DFT results

Calculations on a neutral selenium vacancy (site 3 of 4) in a sheet of GeSb<sub>2</sub>Se<sub>4</sub> (periodic cell with 28 atoms) with vdW-DF-C09 (remark: doubtful) yield a WF of 4.9 eV.